First-principles data

AM05 gives a neutral Ga monovacancy (4-fold site) in VGa2O4 (Imma) (calculated in a cell of 28 atoms) a density of states N(E) averaged over approximately EF ± 0.4 eV of 0.479 states/eV per atom, a net spin magnetic moment per cell of 0.015 Bohr magnetons and a maximum local spin moment of 1.792 Bohr magnetons. AM05 gives ScAgTiS4 (Imma) (remark: doubtful: the k-points may have missed a band edge, or a crossing of bands) a calculated energy separation between the highest filled and lowest empty states of 0.156 eV. HSEsol predicts that a (100) slab of AgCuAl2Te4 (I-42m) (thickness t = 6.1 Å) has an ionization potential (IP) of 5.7 eV. OFR2 gives MnCoFe2Pt4Pd2Ni2 (Pm) a net magnetic moment μ of 1.2 μB per atom. PET-MAD-S 1.6 (machine-learned potential) gives a neutral Ir-on-Zn antisite defect in Sc3Ir2Zn (P4/mmm) (relative to the pure elements, supercell of 24 atoms) a ΔEf of -1.4 eV. r2SCAN meta-GGA gives a (010) slab of Sr3SeTe2 (Immm) (thickness t = 13.0 Å) a conduction band minimum below the vacuum level of 2.3 eV. r2SCAN meta-GGA predicts that a neutral Si monovacancy in PtGaSi (F-43m) (calculated in a cell of 48 atoms) (remark: doubtful) has a density of states N(E) averaged over approximately EF ± 0.4 eV of 0.372 states/eV per atom. r2SCAN meta-GGA predicts that Fe2GeSi (P4/mmm) (remark: without LO-TO splitting) has a top zone-centre optical mode of 421 1/cm. DFT (PBEsol) gives a (10-10) slab of Mg3CuAl3Ge2 (P-62m) (thickness t = 11.6 Å) an electron work function of 3.9 eV. r2SCAN meta-GGA predicts that a (001) slab of Y3Cu2Zn4 (C2/m) (thickness t = 7.6 Å) has an electron work function of 3.7 eV. EAM (force field) gives FeNi5Pt (Imm2) a vt (polycrystal) of 2.420 km/s and a θD from the mean sound velocity of 360.0 K. DFT (PBEsol) gives a (0001) slab of FeRh4Si2 (R-3m) (thickness t = 13.3 Å) a net magnetic moment μ of 0.6 μB per atom.